Simulation summary

| crystal | case | theory | remark | first-neighbour distance of the Mo atom [Å] |
|---|---|---|---|---|
| an extra Mo atom in amorphous As2Se3 | charge +4, mean over cells' lowest sites | DFT-r2SCAN | this method missed its lab check; a learned potential made the glass; the guest binds to a flaw of the glass in some cells | 2.33 |